Simulation summary

When ScCu₂InO₄ in C2/m is calculated with LDA+U, the effective mass of electrons is 0.47 m_0.
When Zn₂HfSnO₆ in R3 is calculated with PBEsol, the effective mass of electrons is 0.27 m_0.